DFT results

Within HSE03, the point defect $\mathrm{W_{Nb}}$ (15-fold site) in Nb$_{6}$Zn$_{7}$ in R-3m, #166 (1 in every 24 substituted) is found to have a D(E) averaged from about 0.4 eV below to about 0.4 eV above E$_{F}$ of 0.480 states/eV per atom.
Within r²SCAN+rVV10, the point defect $\mathrm{Ru_{Fe}}$ (next to 5 Co and 3 Fe) in Fe$_{5}$Co$_{3}$ in R-3m, #166 (1 in every 20 substituted) is found to have a D(E) averaged from about 0.4 eV below to about 0.4 eV above E$_{F}$ of 0.327 states/eV per atom, a near-E$_{F}$ spin polarization of -13.24 %, a net μ$_{spin}$ per cell of 75.75 μ_B and a largest on-site spin moment of 3.026 μ_B.
Within TM, the point defect $\mathrm{B_{i}}^{×}$ in Sc$_{2}$GeSe in R-3m, #166 (cell size N$_{atoms}$ = 28) is found to have a D(E) averaged from about 0.4 eV below to about 0.4 eV above E$_{F}$ of 0.279 states/eV per atom.
The point defect $\mathrm{Sn_{In}}$ (site 2 of 2) in Y$_{12}$In$_{3}$Al in P4/mmm, #123 (1 in every 6 substituted) was studied in HSE06, where its D(E) averaged from about 0.4 eV below to about 0.4 eV above E$_{F}$ equals 1.080 states/eV per atom.
The point defect $\mathrm{Sb_{Ir}}$ in pyrochlore iridate Y$_{2}$Ir$_{2}$O$_{7}$ (1 in every 8 substituted) was studied in HISS, where its D(E) averaged from about 0.4 eV below to about 0.4 eV above E$_{F}$ equals 0.126 states/eV per atom.
Pt$_{3}$Ni$_{2}$CuAl$_{9}$ in P3m1, #156 was studied in PBEsol, where its D(E) averaged from about 0.4 eV below to about 0.4 eV above E$_{F}$ equals 0.208 states/eV per atom.
Within r²SCAN, the point defect $\mathrm{V_{Ti}}^{×}$ (site 2 of 2) in Hf$_{3}$Ti$_{4}$TaN$_{8}$ in R-3m, #166 (cell size N$_{atoms}$ = 32) is found to have a D(E) averaged from about 0.4 eV below to about 0.4 eV above E$_{F}$ of 0.336 states/eV per atom.
Within PBEsol, P substituting for Si (site 1 of 2) in NbMoSi2C4 in P3m1 (1 in 8) is found to have a D(E) averaged from about 0.4 eV below to about 0.4 eV above E$_{F}$ of 0.458 states/eV per atom.
Within r²SCAN, the point defect $\mathrm{v_{Mo}}^{×}$ (site 2 of 2) in Mo$_{2}$VSnS$_{8}$ in P3m1, #156 (cell size N$_{atoms}$ = 36) is found to have a D(E) averaged from about 0.4 eV below to about 0.4 eV above E$_{F}$ of 0.162 states/eV per atom, a near-E$_{F}$ spin polarization of -4.29 %, a net μ$_{spin}$ per cell of 3.052 μ_B and a largest on-site spin moment of 1.063 μ_B.
The point defect $\mathrm{Ta_{Cr}}$ in MoSi2-type Cr$_{2}$Al (1 in every 18 substituted) was studied in HSE06, where its D(E) averaged from about 0.4 eV below to about 0.4 eV above E$_{F}$ equals 0.473 states/eV per atom.
Within r²SCAN+D3(BJ)-ATM, O substituting for N in Ti7GaN2 in Fm-3m (1 in 8) (remark: doubtful: the average over energy may be far from the value at the Fermi level itself, and can even change the other way) is found to have a D(E) averaged from about 0.4 eV below to about 0.4 eV above E$_{F}$ of 0.810 states/eV per atom.
Ca$_{2}$HfTaN$_{4}$ in P2/m, #10 was studied in BEEF-vdW, where its D(E) averaged from about 0.4 eV below to about 0.4 eV above E$_{F}$ equals 0.206 states/eV per atom.
Within PBEsol, the point defect $\mathrm{V_{Ti}}^{×}$ (15-fold site) in Ti$_{10}$ZnSb$_{5}$ in C2, #5 (cell size N$_{atoms}$ = 32) (remark: doubtful: the average over energy may be far from the value at the Fermi level itself, and can even change the other way) is found to have a D(E) averaged from about 0.4 eV below to about 0.4 eV above E$_{F}$ of 0.957 states/eV per atom.
The point defect $\mathrm{V_{Rh}}^{×}$ (site 3 of 3) in Y$_{4}$Rh$_{3}$Pt in P4/mmm, #123 (cell size N$_{atoms}$ = 32) was studied in PBEsol, where its D(E) averaged from about 0.4 eV below to about 0.4 eV above E$_{F}$ equals 0.501 states/eV per atom.
La$_{2}$Zn$_{4}$SnGe$_{3}$ in P-4m2, #115 was studied in PBEsol, where its D(E) averaged from about 0.4 eV below to about 0.4 eV above E$_{F}$ equals 0.425 states/eV per atom.
Within WC, the point defect $\mathrm{v_{V}}^{×}$ in TiV$_{2}$Si$_{6}$ in C222, #21 (cell size N$_{atoms}$ = 36) is found to have a D(E) averaged from about 0.4 eV below to about 0.4 eV above E$_{F}$ of 0.394 states/eV per atom.
Within r²SCAN+SOC, the point defect $\mathrm{Nb_{Al}}$ in MoAl$_{12}$ in Im-3, #204 (1 in every 48 substituted) is found to have a D(E) averaged from about 0.4 eV below to about 0.4 eV above E$_{F}$ of 0.341 states/eV per atom.
Within r²SCAN, the point defect $\mathrm{Co_{Rh}}$ in RhCu$_{2}$ in P-3m1, #164 (1 in every 9 substituted) is found to have a D(E) averaged from about 0.4 eV below to about 0.4 eV above E$_{F}$ of 0.646 states/eV per atom, a near-E$_{F}$ spin polarization of -16.58 %, a net μ$_{spin}$ per cell of 3.964 μ_B and a largest on-site spin moment of 2.073 μ_B.
φ-AgIn2 in I4/mcm was studied in MS0 (remark: doubtful), where its D(E) averaged from about 0.4 eV below to about 0.4 eV above E$_{F}$ equals 0.348 states/eV per atom.
Within optB88-vdW, the point defect $\mathrm{Br_{O}}$ (2-fold site) in Ba$_{5}$V$_{5}$O$_{14}$ in P-3m1, #164 (1 in every 14 substituted) (remark: doubtful) is found to have a D(E) averaged from about 0.4 eV below to about 0.4 eV above E$_{F}$ of 0.579 states/eV per atom, a near-E$_{F}$ spin polarization of -3.58 %, a net μ$_{spin}$ per cell of 0.783 μ_B and a largest on-site spin moment of 1.401 μ_B.
Co5IrPd6 in P3m1 (middle pair) was studied in r²SCAN, where its D(E) averaged from about 0.4 eV below to about 0.4 eV above E$_{F}$ equals 0.815 states/eV per atom, its near-E$_{F}$ spin polarization equals -58.34 %, its net μ$_{spin}$ per cell equals 26.2 μ_B, its largest on-site spin moment equals 2.204 μ_B and its energy of the pair relative to the two isolated defects equals -0.087 eV.
Mg substituting for In (next to 3 As, 2 In and 1 Sb) in In3AsSb2 in P1 (1 in 18) was studied in r²SCAN (remark: doubtful), where its D(E) averaged from about 0.4 eV below to about 0.4 eV above E$_{F}$ equals 0.316 states/eV per atom.
La$_{2}$Ni$_{4}$GeP$_{3}$ in P4mm, #99 was studied in PBEsol, where its D(E) averaged from about 0.4 eV below to about 0.4 eV above E$_{F}$ equals 0.536 states/eV per atom.
Within HSEsol, the point defect $\mathrm{Si_{Ga}}$ in ScTaGa in P4/nmm, #129 (1 in every 8 substituted) is found to have a D(E) averaged from about 0.4 eV below to about 0.4 eV above E$_{F}$ of 0.398 states/eV per atom.